Relaxed structures from a DFT study of these cases:
- a C dangling bond (backed by three Si, a C adatom over a second-layer C) with P in place of the C near the interface of SiO2 on the polar faces of 4H-SiC
- a C dangling bond (backed by three Si, a C adatom over a second-layer C) near the interface of SiO2 on the polar faces of 4H-SiC

They can include metastable forms and reference structures, such as a clean host or a free molecule. Learned potentials proposed many of the starting structures, and made any amorphous part.

A periodic cell (C90H7O63PSi120, charge -2), relaxed in HSE06:
281
Lattice="11.0972 0 0 -0.4268 11.089 0 -0.8096 0.6209 25.9901" pbc="T T T"
C 4.053 4.636 0.513
C 3.16 7.626 0.638
C 7.957 1.05 0.745
C 4.93 1.634 0.658
C 0.962 5.301 0.735
C 6.148 6.866 0.714
C 8.266 9.033 0.717
C 10.843 0.116 0.779
C 1.88 2.384 0.771
C 10.007 3.054 0.803
C 7.026 3.893 0.79
C 9.177 6.069 0.814
C 0.174 8.292 0.815
C 5.298 9.819 0.792
C 2.311 10.564 0.771
Si 3.621 2.899 1.247
Si 2.744 5.853 1.187
Si 5.729 5.132 1.308
Si 4.868 8.089 1.346
Si 7.026 10.329 1.288
Si 1.452 0.665 1.395
Si 6.591 2.179 1.368
Si 0.6 3.581 1.403
Si 8.73 4.322 1.406
Si -0.234 6.586 1.449
Si 7.846 7.323 1.363
Si 1.887 8.821 1.356
Si 9.974 9.503 1.393
Si 4.028 11.045 1.375
Si 9.626 1.368 1.514
C 2.741 5.846 3.131
C 6.587 2.156 3.245
C 3.612 2.902 3.166
C 5.719 5.115 3.2
C 7.867 7.321 3.238
C 4.869 8.075 3.222
C 1.897 8.808 3.236
C 7.026 10.318 3.199
C 4.027 11.04 3.246
C 1.459 0.672 3.266
C 9.594 1.393 3.341
C 0.61 3.612 3.271
C 8.727 4.361 3.271
C -0.231 6.574 3.296
C 9.99 9.525 3.266
Si 2.331 4.128 3.835
Si 4.44 6.344 3.835
Si 6.584 8.575 3.847
Si 6.162 0.435 3.874
Si 3.177 1.182 3.865
Si 0.201 1.9 3.935
Si 8.29 2.638 3.906
Si 5.301 3.391 3.855
Si 10.436 4.847 3.907
Si 7.429 5.598 3.868
Si 1.486 7.076 3.862
Si 9.572 7.807 3.9
Si 3.598 9.311 3.875
Si 0.61 10.03 3.889
Si 8.718 10.757 3.913
C 5.303 3.386 5.742
C 2.329 4.128 5.735
C 7.433 5.6 5.749
C 4.445 6.346 5.727
C 1.48 7.078 5.747
C 6.582 8.569 5.735
C 6.16 0.426 5.756
C 3.175 1.177 5.753
C 0.191 1.902 5.798
C 8.288 2.639 5.777
C 10.431 4.854 5.776
C 9.574 7.812 5.77
C 3.597 9.309 5.757
C 0.612 10.034 5.769
C 8.716 10.764 5.784
Si 1.473 0.672 6.407
Si 9.571 1.407 6.408
Si 6.576 2.148 6.394
Si 3.602 2.896 6.391
Si 0.625 3.632 6.402
Si 8.717 4.367 6.394
Si 5.722 5.113 6.376
Si 2.751 5.849 6.387
Si -0.232 6.583 6.387
Si 7.857 7.33 6.378
Si 4.875 8.072 6.375
Si 1.897 8.804 6.397
Si 10.002 9.537 6.405
Si 7.005 10.285 6.402
Si 4.026 11.032 6.398
C 5.719 5.114 8.247
C 7.856 7.336 8.242
C 1.471 0.674 8.276
C 9.569 1.409 8.271
C 6.573 2.143 8.264
C 3.602 2.888 8.269
C 0.624 3.632 8.27
C 8.719 4.367 8.257
C 2.745 5.851 8.264
C -0.233 6.587 8.251
C 4.875 8.073 8.252
C 1.895 8.806 8.273
C 10.004 9.543 8.27
C 7.002 10.29 8.273
C 4.023 11.03 8.28
Si 7.863 0.927 8.924
Si 4.874 1.661 8.946
Si 1.899 2.4 8.926
Si 10.011 3.131 8.907
Si 6.997 3.871 8.878
Si 4.015 4.612 8.911
Si 1.04 5.356 8.917
Si 9.145 6.107 8.868
Si 6.151 6.841 8.892
Si 3.177 7.574 8.915
Si 0.185 8.306 8.908
Si 8.288 9.06 8.902
Si 5.298 9.792 8.921
Si 2.318 10.534 8.926
Si -0.668 11.274 8.912
C 6.987 3.865 10.727
C 9.14 6.115 10.715
C 7.867 0.932 10.806
C 1.902 2.401 10.803
C 10.013 3.129 10.773
C 4.009 4.611 10.784
C 1.037 5.353 10.798
C 6.145 6.845 10.762
C 3.18 7.577 10.802
C 0.183 8.298 10.783
C 8.287 9.066 10.767
C 5.298 9.793 10.807
C 2.312 10.537 10.803
C -0.666 11.277 10.777
C 4.874 1.658 10.854
Si 8.694 4.389 11.309
Si 1.45 0.691 11.45
Si 5.738 5.109 11.384
Si 2.746 5.849 11.437
Si -0.27 6.562 11.414
Si 7.857 7.322 11.393
Si 1.886 8.808 11.416
Si 10.004 9.551 11.391
Si 7.011 10.293 11.428
Si 9.587 1.413 11.455
Si 6.603 2.17 11.465
Si 3.588 2.905 11.489
Si 0.618 3.621 11.453
Si 4.888 8.07 11.455
Si 4.012 11.006 11.475
C 8.664 4.411 13.081
C 5.723 5.103 13.197
C 7.862 7.344 13.222
C 10.015 9.547 13.249
C 1.431 0.713 13.302
C 9.575 1.394 13.341
C 0.63 3.639 13.322
C 2.755 5.878 13.326
C -0.293 6.537 13.297
C 1.871 8.806 13.278
C 6.999 10.302 13.306
C 6.613 2.177 13.372
C 3.586 2.914 13.431
C 4.899 8.071 13.381
C 4.01 10.984 13.381
Si 9.558 7.804 13.817
Si 6.155 0.447 13.945
Si 3.138 1.147 13.941
Si 8.4 2.781 13.934
Si 5.348 3.437 13.917
Si 10.293 4.753 13.898
Si 4.514 6.306 13.879
Si 1.401 7.084 13.877
Si 6.65 8.554 13.928
Si 0.61 10.064 13.876
Si 8.727 10.767 13.886
Si 2.266 4.193 13.989
Si 7.449 5.588 14.049
Si 3.546 9.224 14.014
Si 0.097 1.998 14.153
H 1.266 7.148 15.328
O 9.517 7.945 15.448
O 4.712 6.18 15.514
O 0.73 10.13 15.53
O 8.737 10.515 15.525
O 6.072 0.447 15.569
O 3.04 0.952 15.579
O 5.488 3.611 15.551
O 2.067 4.452 15.623
O 6.963 8.607 15.566
O 3.343 8.942 15.644
O 0.534 1.549 15.732
P 9.621 3.552 15.659
Si 8.471 9.006 16.084
Si 1.627 0.452 16.211
Si 5.295 4.96 16.427
Si 2.495 5.114 17.04
Si 6.228 0.741 17.127
O 2.463 6.731 17.06
Si 3.102 8.215 17.084
H 10.462 1.73 17.244
O 7.461 1.745 17.358
O 3.985 4.601 17.371
O 6.326 5.295 17.634
O 4.898 1.445 17.75
O 8.745 8.933 17.659
O 4.554 8.167 17.786
O 6.066 10.394 17.845
O 1.33 11.426 17.823
O 10.037 1.457 18.072
O 2.119 9.026 18.097
O 1.598 4.587 18.292
Si 8.621 2.119 18.41
Si 5.594 9.056 18.617
O 8.698 3.719 18.662
O 8.964 6.466 18.733
Si 8.401 7.976 18.902
Si 1.531 10.267 18.943
O 6.795 8.065 19.04
Si 4.576 2.218 19.134
Si 5.869 5.045 19.197
O 3.014 2.598 19.301
O 5.501 3.486 19.41
Si 8.669 5.074 19.52
Si 1.918 3.726 19.622
H 4.806 5.928 19.669
O 0.114 10.001 19.669
O 8.142 1.394 19.797
O 4.903 9.55 19.984
O 7.183 5.269 20.134
O 0.536 3.067 20.154
O 9.063 8.603 20.23
O 2.546 10.615 20.185
O 4.973 1.163 20.292
O 9.757 4.886 20.708
Si 4.097 10.756 20.659
Si -0.989 9.681 20.797
O 2.457 4.661 20.874
Si 8.693 1.147 21.275
Si -0.512 3.614 21.268
O 9.276 10.965 21.329
O 9.571 2.447 21.708
O 1.063 6.687 21.77
O -0.241 8.997 22.07
O 7.39 0.937 22.248
Si 1.665 5.232 22.166
O 4.56 10.671 22.217
O 0.428 4.203 22.48
Si 0.198 7.624 22.76
Si 5.645 11.531 23.067
O 9.976 6.786 23.227
O 2.535 5.486 23.513
O 5.223 1.566 23.838
O 1.145 7.915 24.05
O 8.826 4.461 24.13
O 9.747 2.033 24.339
O 4.13 3.701 24.25
O 5.07 6.001 24.328
O 3.928 8.19 24.289
O 6.668 8.254 24.307
O 6.164 10.662 24.318
O 2.63 1.584 24.384
O 2.369 10.117 24.352
O 8.71 10.375 24.366
O -0.005 11.26 24.355
Si 9.589 5.875 24.493
Si 3.677 5.174 24.619
Si 4.086 2.202 24.763
Si 5.309 7.521 24.841
Si 2.431 8.564 24.78
Si 7.309 9.679 24.857
Si 1.495 11.328 24.922
Si 9.626 11.632 24.909
Si 8.79 3.123 25.072
O -0.103 5.667 25.314
O 7.438 2.15 25.359
O 8.549 6.762 25.372
H 0.987 3.016 25.667
H 6.247 4.5 25.686
H -0.657 8.868 25.711
H 4.461 10.451 25.69
